DFT results

B1 Ni1 Rh2 (Pnma)
functional: r²SCAN
spontaneous magnetization: 0.47 T
spin polarization at the Fermi level: -56 %

CoRh4Ga5 (P4/mmm)
functional: r²SCAN
spontaneous magnetization: 0.096 T
spin polarization at the Fermi level: 17 %

Ni3Pt (I4/mmm)
functional: r²SCAN
spontaneous magnetization: 0.68 T
spin polarization at the Fermi level: -75 %
experimental value: Ni0.75Pt0.25 (alloy): saturation moment per atom = 0.44 μB

Cl6 Np1 Tl1 (P3̄1c)
functional: r2SCAN+rVV10
spontaneous magnetization: 0.094 T

Fr2TcF6 (Fm-3m)
functional: r²SCAN
spontaneous magnetization: 0.18 T

Cu3 Ni2 O6 Rh1 (C2/m)
functional: r2SCAN+U
spontaneous magnetization: 0.18 T
spin polarization at the Fermi level: 100 %

In1 Sr3 (P4/mmm)
functional: r²SCAN
spontaneous magnetization: 0.015 T
spin polarization at the Fermi level: 18 %

Cr3 Cu3 Li4 O16 Sb2 (Cm)
functional: r2SCAN+U
spontaneous magnetization: 0.12 T
spin polarization at the Fermi level: 100 %

Au1 Co4 Hf1 (F4̄3m)
functional: r²SCAN
spontaneous magnetization: 0.92 T
spin polarization at the Fermi level: -50 %

Br6 Np1 Rb1 Sr1 (P3̄1c)
functional: r2SCAN+rVV10
spontaneous magnetization: 0.13 T

Sr6As2PS (P21/c)
functional: r2SCAN+rVV10
spontaneous magnetization: 0.035 T
spin polarization at the Fermi level: 91 %

Mn5 Rh6 Ti1 (Cmmm)
functional: r²SCAN
spontaneous magnetization: 1.52 T
spin polarization at the Fermi level: 59 %

Cr1 F6 In2 K1 (Pnnm)
functional: r2SCAN+U
spontaneous magnetization: 0.20 T

C₁₆H₃₂CoN₆O₁₄ (P1̄)
functional: r2SCAN+rVV10
spontaneous magnetization: 0.059 T

PuTiO3Cl (C2/m)
functional: r²SCAN
spontaneous magnetization: 0.61 T

F6 Li1 Mo1 Tl2 (Fm3̄m)
functional: r2SCAN+U
spontaneous magnetization: 0.24 T